Calculated properties

* hexagonal RuTc3Sc2(21-30) slab [P63/mmc]: r2SCAN electron work function 3.81 eV
* Cs4VSe4 [P-421c]: r2SCAN (remark: the magnetic order is undecided) magnetic moment 0.11 Bohr magnetons per atom
* SiO2 [R-3c]: r2SCAN calculated energy gap 6.52 eV; vs measured: SiO2 (hexagonal, P3121): band gap = 8.9 eV (direct)
* cubic Sc4C3 [I-43d]: HSE06 HSE06 lattice thermal conductivity in the a direction at 300 K from the phonon BTE 11.79 W/(m·K), HSE06 phonon thermal conductivity in the b direction at 300 K from Boltzmann transport theory 11.79 W/(m·K), c-axis κ_l at T = 300 K obtained by solving the BTE at the HSE06 level 11.79 W/(m·K), thermal-conductivity-weighted median phonon mean free path at 300 K from HSE06 BTE calculations 22.4 nm, isotropic average of κ_l at 300 K in the absence of isotopic disorder (HSE06 Boltzmann transport calculation) 12.48 W/(m·K), four-phonon scattering fraction for heat-carrying phonons at 300 K (BTE, HSE06) 11.2 %